Computed values

1. rutile SnO2 (P42/mnm), Ru migration by the interstitial mechanism, path: the lowest for long-range travel, charge +2: r²SCAN (remark: a change of spin could lower the barrier; not checked against measurements) migration barrier 1.77 eV
2. zirconium disilicide (#63), nickel diffusing by the vacancy mechanism, Si-site substitution with a V_Si partner, c < a < b setting: r²SCAN (remark: not checked against measurements; activation energies built on it missed their lab check) migration barrier (along [001]) 1.17 eV, upper bound on the migration barrier (within the (010) plane) 1.32 eV, upper bound on the migration barrier (in all three dimensions) 2.05 eV, top of the highest hop in which the guest moves (above the lowest guest-vacancy pair) 1.17 eV